Computed values

MgLa3Al2 (P4/mmm)
functional: WC
electronic density of states near the Fermi level (within about 0.2 eV): 0.846 states/eV per atom

Nb6ON5 (I4/mmm)
functional: rev-vdW-DF2
theoretical band gap: 0.00 eV